At the r2SCAN + transition-state theory level, a-In-Ga-Zn-O (In:Ga:Zn = 1:2:1) containing an H_i defect (171-atom sample no. 8) (remark: a learned potential made the glass; the activation energy is too high, to judge by measurements) shows a log10 defect diffusivity (cm²/s), 100 °C, EF at conduction band minimum, trapping at q = -1 of -20.0, a log10 defect diffusivity (cm²/s), 200 °C, EF at conduction band minimum, trapping at q = -1 of -16.0, a log10 defect diffusivity (cm²/s), 300 °C, EF at conduction band minimum, trapping at q = -1 of -13.4 and a log10 defect diffusivity (cm²/s), 400 °C, EF at conduction band minimum, trapping at q = -1 of -11.7. According to HSE06-D3(BJ)//r2SCAN+rVV10, the etch step *Cu + *OH + HBr(g) → *Cu-Br + H2O(g) (HBr turning OH into H2O; once the site has reacted with 1 HBr) on bare Cu2O(111) (1.24 nm² cell) (remark: not checked against measurements; the surface is metastable, as it has a lower form) has an adsorption energy E_ads before reaction (negative = exothermic) of -0.99 eV, a ΔE_rxn with reactants and products at infinite separation of -1.25 eV, a ΔE (separated reactants → adsorbed products) of -1.95 eV and an energy required to desorb the volatile reaction product of 0.71 eV. At the PBE0-D3(BJ) on r2SCAN+rVV10 geometries level, the reaction Si-O + HBr → Si-Br + H-O of one molecule with one Si-O bond in amorphous SiOCN with 11 at.% H (Si40O40N18C10H14 model) (lowest found in a search over such bonds) (remark: barely checked against measurements; the glass is a bond-switching model; probably about 0.2 eV too low, to judge by coupled cluster on molecules) shows an ETS (vs. free gas + empty glass) of 0.28 eV. At the r2SCAN+rVV10 level, a top Cr atom (originally bonded to 5 F) carrying 1 acac (the surface has 1 F fewer) on CrF3(01-12) surface at its five-coordinated site (1.27 nm² cell) shows a Cr Bader charge of 2.02 e, a sum of the Bader charges of the ligands of -0.41 e, an outward shift of the Cr atom of 0.11 Å, a shortest bond length between the Cr atom and the surface of 1.90 Å and a number of remaining Cr–surface bonds of 4. At the HSE06 + one-dimensional multiphonon theory level, V_C–V_C in diamond (carbon) (net spin 1 μB at charge +1 and 2 μB at charge 0) (remark: the spin is unsure; from an extrapolated curve; other routes probably dominate; such values missed their lab check badly, and real capture can be far faster) shows a σp(T = 300 K) for direct multiphonon capture of a hole at a defect of charge 0 of 1.2e-23 cm², a σp(T = 150 K) for direct multiphonon capture of a hole at a defect of charge 0 of 1.1e-23 cm², a σp(T = 450 K) for direct multiphonon capture of a hole at a defect of charge 0 of 2.1e-23 cm², a Cp (300 K, direct multiphonon capture, defect charge q = 0 before capture) of 1.7e-16 cm³/s and a thermal activation energy of σp near 300 K, hole capture by the defect in charge state 0 of 0.02 eV. According to r2SCAN+rVV10 + harmonic transition-state theory on rescaled rev-vdW-DF2 geometries and vibrations, O in-diffusion at Ir(211) (stepped surface) (the most weakly bound atom of an adsorbed layer of 5.5 O atoms/nm² (4 per cell), with the others left on the surface, from its most stable site up to 2.15 Å deep to that 2.15 to 4.3 Å deep) (remark: not checked against measurements) has a decimal logarithm of the rate constant k in reciprocal seconds at 200 °C of -23.5, a decimal logarithm of the rate constant k in reciprocal seconds at 300 °C of -17.1 and a decimal logarithm of the rate constant k in reciprocal seconds at 400 °C of -12.6. At the r²SCAN level, polar orthorhombic (Pca21) Hf0.25Zr0.75O2 with Al on 6.25% of the cation sites and compensating vacancies on 1.56% of the O sites (stress-free, one quasi-random Zr23Hf7Al2O63 cell) (remark: not checked against measurements) shows a one third of the trace of the optical dielectric tensor of 4.84. At the r²SCAN level, H_i–V_Te in zinc-blende cadmium telluride (charge +1, C2v symmetry, local vibrational mode: the highest of 3, an asymmetric Cd-H-Cd stretch) shows a proportion of the vibrational mode's kinetic energy localised on the hydrogen of the defect of 1 and an angle between ⟨110⟩ and the displacement of the defect H atom of 0 deg.